DFT results

- DyIrSi₃ in I4mm: PBEsol, harmonic mean force constant of Ir by PBEsol 312 N/m